Calculated properties

At the r²SCAN level, the (110) facet of orthorhombic perovskite BiInO3 (space group No. 33) (remark: about 0.7 eV more on a face of like energy; a learned potential puts a cut that couldn't be used 0.13 J/m² lower) shows an electron affinity Eea calculated with a semilocal XC functional of 2.19 eV and a semilocal ionisation potential IP = E_vac − EV of 5.65 eV.

According to r2SCAN+rVV10, the (110) facet of RbClF (space group No. 139) has an electron affinity Eea calculated with a semilocal XC functional of 3.12 eV and a semilocal ionisation potential IP = E_vac − EV of 6.48 eV.

According to r²SCAN, the (021) facet of PbTiO3 (space group No. 55) (remark: about 0.3 eV less on a face of like energy; the crystal distorts in a learned potential) has an electron affinity Eea calculated with a semilocal XC functional of 4.38 eV and a semilocal ionisation potential IP = E_vac − EV of 6.27 eV. When PbTiO3 (P4mm) is measured, the ionisation energy is 6.9 eV (valence band maximum relative to vacuum).

According to r2SCAN+rVV10, the (001) facet of ordered Zr0.75Ti0.25O2 (space group No. 121) has an electron affinity Eea calculated with a semilocal XC functional of 4.12 eV and a semilocal ionisation potential IP = E_vac − EV of 7.99 eV.

According to r²SCAN, the (11-20) facet of Sr6CaSn(BO3)6 (space group No. 148) (remark: about 1.4 eV more on a face of like energy) has an electron affinity Eea calculated with a semilocal XC functional of -0.33 eV and a semilocal ionisation potential IP = E_vac − EV of 4.42 eV.

According to r2SCAN+rVV10, the (110) facet of MgHgZn2Se4 (space group No. 121) has an electron affinity Eea calculated with a semilocal XC functional of 4.45 eV and a semilocal ionisation potential IP = E_vac − EV of 5.99 eV.

According to r2SCAN+rVV10, the (01-12) facet of Ti2V4O9 (space group No. 165) has an electron affinity Eea calculated with a semilocal XC functional of 3.34 eV and a semilocal ionisation potential IP = E_vac − EV of 4.07 eV.

At the r2SCAN+rVV10 level, the (112) facet of AlPO4 (space group No. 82) (remark: edges about 1.4 eV deeper on a face of like energy) shows an electron affinity Eea calculated with a semilocal XC functional of 2.64 eV and a semilocal ionisation potential IP = E_vac − EV of 9.14 eV.

According to r2SCAN+rVV10, the (111) facet of half-Heusler ZrPdSn (remark: edges about 0.4 eV deeper on a face of like energy) has an electron affinity Eea calculated with a semilocal XC functional of 3.52 eV and a semilocal ionisation potential IP = E_vac − EV of 4.08 eV.

At the r2SCAN+rVV10 level, the (100) surface of TlMgF3 (space group Pm-3m) shows an electron affinity Eea calculated with a semilocal XC functional of 1.54 eV and a semilocal ionisation potential IP = E_vac − EV of 6.11 eV.

At the r2SCAN+rVV10 level, the (001) surface of TiS3 (space group P21/m) shows an electron affinity Eea calculated with a semilocal XC functional of 5.14 eV and a semilocal ionisation potential IP = E_vac − EV of 5.63 eV.

According to r²SCAN, the (001) surface of Sr2GeO4 (space group P21/c) (remark: about 1.2 eV more on a face of like energy) has an electron affinity Eea calculated with a semilocal XC functional of 0.18 eV and a semilocal ionisation potential IP = E_vac − EV of 4.68 eV.

At the r2SCAN+rVV10 level, the (110) facet of K3BiTe3 (space group No. 198) shows an electron affinity Eea calculated with a semilocal XC functional of 3.33 eV and a semilocal ionisation potential IP = E_vac − EV of 5.08 eV.

According to r2SCAN+rVV10, the (110) facet of Ag2Al2Se3S (space group No. 5) (remark: from the mean of two faces 0.3 eV apart) has an electron affinity Eea calculated with a semilocal XC functional of 3.94 eV and a semilocal ionisation potential IP = E_vac − EV of 5.98 eV.

At the r2SCAN+rVV10 level, the (100) surface of galena (PbS) (space group Fm-3m) shows an electron affinity Eea calculated with a semilocal XC functional of 3.69 eV and a semilocal ionisation potential IP = E_vac − EV of 4.27 eV. When PbS (Fm-3m) is measured, the electron affinity is 4.6 eV (300 K) and the ionisation energy is 5 eV (photoemission threshold).

At the r2SCAN+rVV10 level, the (0001) facet of MoTeSe (space group No. 164) shows an electron affinity Eea calculated with a semilocal XC functional of 4.58 eV and a semilocal ionisation potential IP = E_vac − EV of 4.94 eV.